DFT results

formula	system	method	remark	result
dehydrated amorphous SiO2 surface exposing strained silicon atoms and bearing 1.4 free OH groups per square nanometer	O atom (in C4H10O3P; bonded to H and P) of reacted BuPO3H2 (split into C4H10O3P (on Si) and H (on O)), 0.69 nm⁻² coverage	r2SCAN ΔSCF on r2SCAN+rVV10 geometries	its lab check passed, but had no case like this; one small patch, and a learned potential made the glass; the surface is metastable, as it has a lower form; other products may be lower	O 1s XPS peak position on a binding-energy scale zeroed at the adsorbate-free surface's vacuum level and calibrated with one measured line 539.81 eV; O 1s BE shift from the substrate signal 1.65 eV; initial-state term of ΔE_B(O 1s) relative to the substrate line 1.02 eV; final-state term of ΔE_B(O 1s) relative to the substrate peak 0.63 eV
clean (111) surface of copper	reaction C2H5O* + H2 → EtOH + H* at a full inhibitor layer of ethanol (bound by EtOH → C2H5O* + ½ H2; 4.7 per nm²), at a gas pressure of 10 Pa, in a 1.48 nm² simulation cell	transition-state theory on optB88-vdW//r2SCAN+rVV10	r2SCAN+rVV10 missed its lab check on layers' densities and losses	log10 of the net rate per site in s⁻¹ at 150 °C, ignoring competing reactions -3.5; log10 of the net rate per site in s⁻¹ at 250 °C, ignoring competing reactions -2.3; log10 of the net rate per site in s⁻¹ at 350 °C, ignoring competing reactions -1.5; log10 of the net rate per site in s⁻¹ at 450 °C, ignoring competing reactions -0.9
gas-phase reaction RuBr3 + SiH4 → RuHBr2 + SiH3Br	-	ωB97M-V//PBE0-D3(BJ)	not checked against measurements	ΔrH(298 K) -46.6 kJ mol⁻¹; Δ_rG (298 K, 1 bar) -51 kJ mol⁻¹; Δ_rG (500 K, 1 bar) -55 kJ mol⁻¹; Δ_rG (700 K, 1 bar) -60 kJ mol⁻¹
3C-SiC	Pd substitutional on C, q = +2	hybrid DFT (HSE06)	from a small supercell, whose images affect the defect strongly	Pd self-force constant (same in all directions) 17.1 eV/Å²
the reaction MoO2F2(g) + 6 HCOOH(g) → Mo(s) + 6 CO2(g) + 3 H2(g) + 2 H2O(g) + 2 HF(g)	-	optB88-vdW//rev-vdW-DF2	this method missed its lab check, putting depositions too far uphill	reaction energy without zero-point or thermal corrections 0.58 eV; Δ_rG at 200 °C, p_i = 1 bar for every gas -3.36 eV; Δ_rG at 300 °C, p_i = 1 bar for every gas -4.05 eV; Δ_rG at 400 °C, p_i = 1 bar for every gas -4.75 eV
tetragonal PbTiO3	Bi substitutional on Pb	DD-RSH-CAM	this method missed its lab check on levels	FWHM at room temperature of the luminescence from hole capture by a centre of charge 0 0.72 eV
gas-phase dissociation AsH2(OSiMe3) → AsH2 + OSiMe3	-	PBE0-D3(BJ)//ωB97X-D3(BJ)	not checked against measurements	BDE(0 K) 3.30 eV
wurtzite AlN alloyed with Zn and Ti at 12.5% and 12.5% of the cation sites, respectively	unstressed, one Al36Zn6Ti6N48 SQS, +P to −P along the lowest unconstrained path located, 48 f.u. switched	HSE06 on r2SCAN+rVV10 geometries	-	calculated bandgap (at the transition state) 2.45 eV